First-principles data

Crystal  Space group  System  Functional  Result  experimental value
Hf₂TiPd₂Ni₂Sb₄  Pm  at 8 gigapascals  DFT (r2SCAN)  a 6.592 Å; b-axis lattice constant 4.004 Å; lattice constant c 7.509 Å; mass density 10.24 g cm⁻³; average distance from each atom to its closest neighbor 2.558 Å  -
CoGe  P6₃/mmc  starting from the wurtzite structure  RPA@r2SCAN  E_form 0.42 eV per atom  -
Mg5RhCu  P4/mmm  -  DFT (r2SCAN)  incompressibility 61 GPa  -
RuWO₅  C2/c  -  LAK  calculated VBM–CBM gap 0.00 eV  -
V₅RuGe₂  P4̄m2  -  hybrid DFT (HSE06)  E_form -0.56 eV per atom  -
Na₂MgZnF₆  R3  -  DFT (r2SCAN)  E_form -3.12 eV per atom  -
HfSnO₄  Pmn2₁  under uniaxial strain of +1% in the [001] direction  PET-OMAD-S (machine-learned potential)  strain energy 0.391 meV atom⁻¹; longitudinal stress in uniaxial tension (+) or compression (−) 1.142 GPa  -
AgHg2InSe4  C2  -  PBE0  calculated VBM–CBM gap 0.99 eV  -
6R-TaSe₂  -  -  r2SCAN+D3(BJ)  a 3.466 Å; lattice constant c 37.86 Å; mass density 8.569 g cm⁻³; average distance from each atom to its closest neighbor 2.589 Å; shortest Se–X distance (X in the first shell) 2.586 Å; d_max from Se to its first coordination shell 2.595 Å  a = 3.455 Å (6R); TaSe2 (α): density 8.6 g/cm³
GeTi2C2Sn  I-4m2  -  DFT (r2SCAN)  mass density 5.021 g cm⁻³; average distance from each atom to its closest neighbor 2.152 Å; a 3.367 Å; lattice constant c 18.14 Å; mean distance d_avg of the 2 nearest atoms from the Ti site 2.021 Å  -
NpRu₂Ge₂  I4/mmm  -  DFT (r2SCAN)  calculated VBM–CBM gap 0.00 eV  -
B₆As  R3̄m  +2.25% shear deformation between [0001] and [112̄0]  DFT-PBEsol  strain energy 2.538 meV atom⁻¹; shear component of the stress tensor 3.930 GPa  -